Within HSE06, ordered In0.25Al0.75As (P3m1, No. 156) is found to have a calculated bandgap energy of 1.9 eV.
Within PET-OMat-S (machine-learned potential), In_Zn in ordered Cd0.75Zn0.25Se (P-43m, No. 215) (1 out of 4) is found to have a ΔE_sub of 0.5 eV.
Within r2SCAN, a neutral Ga vacancy in RuCoGa2 (Fm-3m) (32-atom cell) is found to have an average outward breathing displacement of the defect's nearest neighbours of 0.012 Å and a largest displacement magnitude among host-lattice atoms of 0.063 Å.
a SrHN(100) slab (I4mm, No. 107) (slab thickness = 9.4 Å) was studied in HSE06, where its calculated bandgap energy equals 1.1 eV.
Within r2SCAN+rVV10, Rh substituting for Co in CoPt3 (Pm-3m) (1 in 8) (remark: doubtful) is found to have a ΔE_sub of 0.4 eV.
Sn substituting for Ni in FePt2Ni (P4/mmm) (1 in 8) was studied in MS1, where its DOS near EF (about ±0.4 eV) equals 0.684 states/eV per atom, its electron spin polarization in an energy window around EF equals -58.52 % and its maximum atom-resolved spin moment equals 3.381 μB.
Within r2SCAN, Sb_Te in NpAsTe (P4/nmm, No. 129) (25% Sb doping) (remark: doubtful: the cell isn't fully relaxed) is found to have a DOS near EF (about ±0.4 eV) of 0.799 states/eV per atom, an electron spin polarization in an energy window around EF of 70.05 %, a total magnetic moment per cell of 14.42 μB and a maximum atom-resolved spin moment of 3.718 μB.
Within PBEsol, Cr substituting for In in In2S3 (R-3c) (1 in 12) is found to have a ΔE_sub of 0.0 eV.